Simulation summary

Formula & Space group & Case & Functional & Remark & Result \\
\hline
loss of one H atom from adsorbed CH3CH2CH3 to the surface, forming CH3CHCH3* and H*, on Si-terminated NiSi2(111) & - & - & harmonic transition-state theory on RPBE//rev-vdW-DF2 & - & log10(k_rev/s⁻¹) at 300 °C, per site at unit coverages -2.3; log10 of the reactive sticking coefficient at 300 °C -19.3 \\
indium(III) phosphide & - & interstitial Cu atom (Cu_i), q = +1, defect density 1×10²⁰ cm⁻³, without phonon-carrier scattering & PBEsol (partly with r2SCAN force constants) + T-matrix and Boltzmann transport & the same calculation in r2SCAN missed its lab check on dopants that give free carriers; the defect's scattering is probably a little low; rough, as an atom is too loosely held to be harmonic & mode-averaged phonon-defect scattering rate at ν = 0.5 THz 0.050 ns⁻¹; mode-averaged phonon-defect scattering rate at ν = 1 THz 2.4 ns⁻¹; mode-averaged phonon-defect scattering rate at ν = 1.5 THz 36 ns⁻¹; mode-averaged phonon-defect scattering rate at ν = 2 THz 45 ns⁻¹; mode-averaged phonon-defect scattering rate at ν = 3 THz 22 ns⁻¹ \\
near-interface Si dangling bond (back bonds: 2 N, 1 O) in Si4O5N2 on Si(001) & - & 4.1 Å into the amorphous Si4O5N2 from interface 1, total charge 0, reaction: Si• + NH3 → Si-NH2 + H & RPBE & one path at one site in one model; the bonds that change differ from those named; not checked against measurements & reverse barrier 0.06 eV \\
the reaction Ti(C6H6)* → Ti* + C6H6* on Si-terminated C54-TiSi2(111) & - & - & RPBE//rev-vdW-DF2 & only an estimate, as no saddle converged & barrier height from the adsorbed reactant to the transition state 1.18 eV \\
interstitial F in a stack of amorphous Al2O3 between TaN(001) electrodes with 4.8 more O per nm² & - & 2.0 Å from the electrode's outer plane at interface 1, 8.0×10¹³ per cm² & LAK & one site in one model & Bader electron transfer from the defect to the electrode -0.67; Bader charge of the F atom -0.88 e \\
removal of one chlorine atom from an isolated IrOCl3 molecule to leave IrOCl2 & - & - & PBE0-D3(BJ)//ωB97X-D3(BJ) & not checked against measurements & bond cleavage energy at 0 K 2.09 eV \\
an adatom of Y on free-standing monolayer 2H-MoTe2 & - & - & HSE06 & such values missed their lab check & double donor level (+2/+1) above Ev 0.24 eV; double donor level (+2/+1) below Ec 1.33 eV; CTL (+2/+1) w.r.t. vacuum -4.97 eV; donor level (+1/0) above Ev 0.83 eV; donor level (+1/0) below Ec 0.74 eV; CTL (+1/0) w.r.t. vacuum -4.38 eV \\
aluminum nitride & P6_3mc & primary N recoil, hexagonal wurtzite lattice, struck atom bound to 4 aluminum atoms, cell of 192 atoms at 0 K, a single 51.4 eV recoil in the [0.11 0.08 -0.19 -1] direction, 10° from heading straight for a bonded atom, initial line of flight missing the aluminum atom 1.9 Å ahead by 0.3 Å & HSE06 on r2SCAN geometries & not checked against measurements & stored defect energy after relaxation 9.31 eV \\
fluorine-doped β-Ga2O3 (C2/m) at a doping level of 9.5×10²⁰ cm⁻³ (1.67% of the oxygen sites) & - & neutral dopant in a periodic supercell, site coordinated by 3 Ga (1 tetrahedral), undoped r2SCAN lattice parameters, Cs site symmetry, without SOC & HSE06 on r2SCAN geometries & not checked against measurements; another form is close in energy, and other methods may prefer it & rigid-band Fermi level above the CBM of the pristine host at the same electron density 1.044 eV; density of states at EF with the host bands unperturbed and EF shifted to give the same electron concentration 1.7e+21 per eV per cm³ \\
single gas-phase pair of neutral P and Sc atoms & - & lowest state identified, spin-unrestricted SCF & scalar-relativistic MP2 & less sure, as one determinant describes the pair poorly; unlike r2SCAN's & net unpaired electron count at an internuclear distance of 0.3 Å 4 \\
gas-phase reaction e + ZrFCl → ZrF + Cl⁺ + 2e & - & - & PBE0-D3(BJ)//ωB97X-D3(BJ) & not checked against measurements; a ground state's spin is unsure & 0 K thermochemical threshold energy 18.36 eV \\
Te-doped GaN (P63mc, 2.78% of N sites substituted, 1.2×10²¹ cm⁻³) & - & without spin-orbit coupling, periodic arrangement of neutral dopant atoms, undoped bulk r2SCAN cell dimensions & LAK on r2SCAN geometries & the same calculation in HSE06 missed its lab check & ΔEBM (pristine host, rigid-band model, equal electron density) 1.488 eV; optical effective mass for the same electron doping modeled by a rigid Fermi-level shift in the undoped host 0.460 m_0; ħω_p (unscreened, undoped host in the RBA, equal electron density) 1.91 eV \\
oxygen-deficient Al-doped rutile TiO2 (2 Ti-site Al and 1 O vacancy in 16 f.u.) & - & lowest arrangement found, stress-free, space group Fmm2 & r2SCAN+rVV10 & not checked against measurements & average length of the bonds to aluminum 1.901 Å; minimum bond length around Al 1.865 Å; effective CN of Al atoms 5.9; Δr_max(Al) from the ideal site 0.07 Å; average length of the bonds to titanium 1.936 Å; minimum bond length around Ti 1.753 Å \\
breakup of free BCl2(AsH3)⁺ into the AsH3⁺ fragment ion and its neutral partner BCl2 & - & - & ωB97M-V//ωB97X-D3(BJ) & not checked against measurements & dissociation energy at 0 K 4.21 eV \\
α-cristobalite SiO2(101) with 4.9 single silanols per nm² & - & C atom (in a molecule with no bond to the surface; bonded to 2 H and 2 C; one of 2 alike) of intact adsorbed BuOH, coverage 0.61 per nm² & r2SCAN+rVV10 & - & carbon–hydrogen bond length 1.09 Å; smallest bond length d(C–C) 1.52 Å; longest C–C bond length 1.53 Å; height relative to the topmost heavy atom of the surface before adsorption 1.6 Å \\
the gas-phase dissociation SiClI3 → SiClI2 + I & - & - & r2SCAN-D4//ωB97X-D3(BJ) & not checked against measurements & bond cleavage energy at 0 K 2.75 eV \\
single gas-phase pair of neutral F and Cu atoms & - & lowest state identified, spin-unrestricted SCF & scalar-relativistic r2SCAN & - & net unpaired electron count at an internuclear distance of 0.15 Å 0.00; net unpaired electron count at an internuclear distance of 0.2 Å 0.00; net unpaired electron count at an internuclear distance of 0.25 Å 0.00; net unpaired electron count at an internuclear distance of 0.3 Å 0.00; net unpaired electron count at an internuclear distance of 0.35 Å 0.00; net unpaired electron count at an internuclear distance of 0.4 Å 0.00 \\
gas-phase dissociative ionization e⁻ + Cu(nacnac)(PH3) → Cu(nacnac) + PH3⁺ + 2 e⁻ & - & nacnac: N,N'-dimethyl-2,4-pentanediiminato & ωB97M-V//ωB97X-D3(BJ) & not checked against measurements & 0 K thermochemical threshold energy 10.88 eV \\
SiHCl3* → SiCl3* + H* on Mo(111) & - & - & rev-vdW-DF2 & it probably has a faster way to split; the saddle is mainly another motion than the bond's breaking; further bonds break past the saddle & Si–H distance in the transition state, breaking bond 1.52 Å; TS imaginary mode frequency with a frozen slab (absolute value) 91 cm⁻¹; net Bader charge on the adsorbate in the activated complex -0.23 e; ZPE(TS) − ZPE(reactant state) -0.03 eV \\
NH overlayer on Rh(111) & - & lateral cell area: 1.01 nm² & optB88-vdW//rev-vdW-DF2 & the surface itself rearranges & adsorbate formation energy averaged over the layer, 11.9 nm⁻², with chemical potentials set by NH3(g) and H2(g) 0.48 eV; adsorbate formation energy averaged over the layer, 12.9 nm⁻², with chemical potentials set by NH3(g) and H2(g) 0.57 eV \\
amorphous oxide with a metal composition of In:Ga:Zn = 4:2:3 & - & O atom (neighbours Ga at 1.87 Å (which has 4 O), Ga at 1.90 Å (4 O), Zn at 2.10 Å (4 O), In at 2.38 Å (5 O); 2.35 Å from the defect) at interstitial H (charge -1; as H on metal; nearest metals In at 1.9 Å, In at 1.9 Å, Ga at 2.8 Å, Ga at 2.9 Å and In at 3.2 Å) & LAK on r2SCAN geometries & such values missed their lab check; a learned potential made the glass; usually not the lowest form at this charge & ¹⁷O NMR quadrupolar coupling parameter C_Q -3.98 MHz; electric field gradient asymmetry parameter 0.68 \\
wurtzite AlN with O on 12.5% of the anion sites and compensating vacancies on 4.17% of the cation sites & - & stress-free, Al46N42O6 cell, uniform polarization reversal through the layered hexagonal structure & HSE06 on r2SCAN+rVV10 geometries & not checked against measurements & ferroelectric switching energy barrier 190.4 meV per formula unit \\
amorphous Si4O5N2 & - & one He atom, at one cell's lowest site, centred 2.94 Å from the nearest atom of the undisturbed glass, closest contact He to O 2.94 Å & r2SCAN+rVV10 & not checked against measurements; a learned potential made the glass & ΔE_sol (free gas → dissolved state, negative if exothermic) -0.04 eV; ZPE correction to E_sol 0.02 eV \\
gas-phase ion-pair formation e⁻ + Rh(hfac)(cod) → Rh(hfac)⁻ + cod⁺ + e⁻ & - & cod: 1,5-cyclooctadiene, hfac: hexafluoroacetylacetonato & B2GP-PLYP-D3(BJ)//ωB97X-D3(BJ) & not checked against measurements; the double hybrid and the other functionals disagree & 0 K thermochemical threshold energy 11.33 eV \\